Calculated properties

crystal, case, method, remark, "ΔE_TS relative to a lone neutral dangling bond, H₂ gas and a hole at E_v of Si [eV]", "energy of the final configuration relative to an isolated uncharged dangling bond, H₂ in vacuum and a hole at the valence-band maximum of silicon [eV]"
a Si dangling bond (backed by two Si and one O) near the interface of HfO2/SiO2 on Si(001) (model 2), "0.5 Å into the Si from interface 1, the upper (001) face of Si against SiO2, total charge +1, reaction: Si-H + H on an anion → bare Si + H2", HSE06, one path at one site in one model; this method missed its lab check, 0.40, -0.32